Computed values

At the LDA level, MgBeGe2P4 (C2) shows an average volume per atom of 19.2 Å³/atom.

According to r²SCAN, a Tl_Ga center in MgIn9Ga2 (P4/mmm) (substitution level 1/4) has a ⟨d_NN⟩ (dopant site, 12-fold coordination) of 3.336 Å and a ΔV_atom/V_atom of 2.522 %.

According to HSE, a Br_Te center (site 2 of 2) in Sc4GeTe3 (Cmmm) (substitution level 1/12) has an average DOS within approximately ±0.4 eV of the Fermi level of 0.400 states/eV per atom.

According to r²SCAN, a Ge_In center (4-fold site) in In5S8 (I-4m2) (substitution level 1/10) has an average DOS within approximately ±0.4 eV of the Fermi level of 0.579 states/eV per atom.

At the HSE level, the (001) surface of Ti3Cu2O (P4132) (film 8.3 angstroms in thickness) shows a computed electronic band gap of 0.00 eV.

At the PBEsol+DMFT level, Ca4Rh3H12 (Im-3m) shows a highest long-lived on-site d-electron moment in the paramagnetic (PM) phase of 0.029 μB and a largest instantaneous d-electron local moment of 1.036 μB.

At the HSE level, SrAu2SnS4 (I222) shows an electron effective mass of 0.39 mₑ.

According to r2SCAN+rVV10, a two-dimensional crystal of KSnFI2 (P21/m) (2-layer stack) has a cleavage energy E_cl of 0.28 J/m².

At the r²SCAN level, B substituting for C (next to 2 Nb and 2 Si) in NbSi2C3 (Cm) (1 in 15) shows a substitution energy of 0.53 eV.

At the GGA-PBEsol level, an Al_La[0] center in LaAl3Ge2 (P63/mmc) (calculated in a cell of 48 atoms) shows an average DOS within approximately ±0.4 eV of the Fermi level of 0.444 states/eV per atom.

According to HSE, Cd substituting for Ge in Hf2Ge (I4/mcm) (1 in 8) has a substitution energy of 2.99 eV.

At the MACE-MPA-0 (machine-learned potential) level, the (100) surface of Mn2Fe2Co3 (Imm2) (film 3.6 angstroms in thickness) shows a surface energy per unit area of 2.44 J/m².

At the LDA level, a Mg_Bi center (3-fold site) in Bi4As3 (R-3m) (substitution level 1/16) (remark: doubtful) shows a substitution energy of -0.67 eV.

At the GGA-PBEsol level, MgSc3Zn (Cmcm) shows a lowest zone-centre optic mode frequency (negative when imaginary) of 94.66 cm-1.

At the optPBE-vdW level, CoTeBr (C2/m) (remark: doubtful) shows an electron effective mass of 0.54 mₑ.

According to rev-vdW-DF2, a two-dimensional crystal of AlTe (C2/m) (1-layer) has an electron affinity χ of 3.31 eV.